Simulation summary

* rhombohedral ordered Cd0.5Hg0.5Se [No. 166]: hybrid DFT (HSE06) calculated band gap 0.00 eV
* ScHf2P [Cmcm]: DFT (PBEsol) calculated band gap 0.00 eV
* 1T-niobium ditelluride: r²SCAN+D3(BJ) calculated band gap 0.00 eV; vs observed: NbTe2 (phase not stated): band gap 0 eV (metallic, no gap)
* TiTaRuCo3 [R3m]: DFT (PBEsol) calculated band gap 0.00 eV